Calculated properties

Within a mean-field microkinetic model on optB88-vdW//rev-vdW-DF2 (worse than guessing on published processes), the RuAl film grown by thermal ALD from sequential RuH$_2$(PF$_3$)$_4$ and Al(C$_2$H$_5$)$_3$ exposures, in that order, on Al-terminated RuAl(100) (doses: 10 Pa for 2 s then 100 Pa for 10 s, with 5 s purges) (remark: this model missed its lab check; growth from the precursor alone may be false; no growth of RuAl, with solid AlP favoured; that may be false, as this functional puts deposition too far uphill; the co-reactant alone keeps depositing its own metal; not yet steady) is found to have a net Al growth per cycle (200 °C) of 0.020 atoms/nm² and a net Ru growth per cycle (200 °C) of 0.0069 atoms/nm².
Within a mean-field microkinetic model on r2SCAN+rVV10//rev-vdW-DF2 (worse than guessing on published processes), thermal ALD of CoAl on Al/Co-terminated CoAl(110) from Co2(CO)8, then Al(N(CH3)2)3, then H2 (doses: 10 Pa for 2 s then 100 Pa for 10 s then 100 Pa for 10 s, with 5 s purges) (remark: this model missed its lab check; growth from the precursor alone may be false; the model has no sink for the precursor's carbon, so any that stays limits growth; the slab's lower magnetic state isn't used; unlimited, CVD-like growth from an endless supply of gas, off the film's composition, with solid Al2O3 favoured; not yet steady) is found to have a net Al growth per cycle (100 °C) of 0.00 atoms/nm² and a net Co growth per cycle (100 °C) of 0.27 atoms/nm².
thermal ALD of CuAl2 on Al-terminated θ-CuAl2(001) from Cu(acac)2, then Al(N(CH3)2)3, then H2 (doses: 10 Pa for 2 s then 100 Pa for 10 s then 100 Pa for 10 s, with 5 s purges, acac: acetylacetonate) was studied in a mean-field microkinetic model on optB88-vdW//rev-vdW-DF2 (worse than guessing on published processes) (remark: this model missed its lab check; the precursor already loosens a ligand as it lands; the model has no sink for the precursor's carbon, so any that stays limits growth; saturation is unsure, as dense layers rebuild the surface; no growth of CuAl2, with solid C favoured; that may be false, as this functional puts deposition too far uphill), where its net Al growth per cycle (300 °C) equals 0.00 atoms/nm² and its net Cu growth per cycle (300 °C) equals 0.00 atoms/nm².
Within a mean-field microkinetic model on RPBE//rev-vdW-DF2 (worse than guessing on published processes), RhAl atomic layer deposition (thermal, dose order Rh(acac)3, Al(CH$_3$)$_3$, starting surface Al/Rh-terminated RhAl(110)) (doses: 10 Pa for 2 s then 100 Pa for 10 s, with 5 s purges, acac: acetylacetonate) (remark: this model missed its lab check; the model has no sink for the precursor's carbon, so any that stays limits growth; no growth of RhAl, with solid C favoured; that may be false, as this functional puts deposition too far uphill) is found to have a net Al growth per cycle (100 °C) of 0.00 atoms/nm², a net Rh growth per cycle (100 °C) of 0.00 atoms/nm², a net Al growth per cycle (200 °C) of 0.00 atoms/nm² and a net Rh growth per cycle (200 °C) of 0.00 atoms/nm².
thermal ALD of Al3Ti on Al-terminated Al3Ti(110) from Ti(N(CH3)2)3Cp, then Al(CH3)3, then H2 (doses: 10 Pa for 2 s then 100 Pa for 10 s then 100 Pa for 10 s, with 5 s purges) was studied in a mean-field microkinetic model on optB88-vdW//rev-vdW-DF2 (worse than guessing on published processes) (remark: this model missed its lab check; the model has no sink for the precursor's carbon, so any that stays limits growth; saturation is unsure, as dense layers rebuild the surface; no growth of Al3Ti, with solid TiC favoured; that may be false, as this functional puts deposition too far uphill; the amount may depend on the film's assumed reach; not yet steady), where its net Al growth per cycle (100 °C) equals -0.013 atoms/nm² and its net Ti growth per cycle (100 °C) equals 0.00 atoms/nm².
thermal ALD of Al3Sc on Al/Sc-terminated Al3Sc(111) from Sc(N(CH3)2)3, then AlH3(N(CH3)3) (doses: 10 Pa for 2 s then 100 Pa for 10 s, with 5 s purges) was studied in a mean-field microkinetic model on RPBE//rev-vdW-DF2 (worse than guessing on published processes) (remark: this model missed its lab check; growth from the precursor alone may be false; the model has no sink for the precursor's carbon, so any that stays limits growth; saturation is unsure, as dense layers rebuild the surface; the cycles deposit an excess of the co-reactant's metal, off the film's composition; the co-reactant alone keeps depositing its own metal; the precursor alone deposits more if its residues can form a compound), where its net Al growth per cycle (300 °C) equals 7.8e+06 atoms/nm², its net Sc growth per cycle (300 °C) equals 2.5 atoms/nm², its net Al growth per cycle (400 °C) equals 9.1e+06 atoms/nm² and its net Sc growth per cycle (400 °C) equals 2.5 atoms/nm².